With DFT-LDA, we obtain for Y4ScInN6 (space group Cm) (remark: doubtful: it includes the strain energy of another functional's geometry) a ΔE_mix vs. C2/m Sc₅InN₆ and C2/m Y₅InN₆ of 27.58 meV atom⁻¹.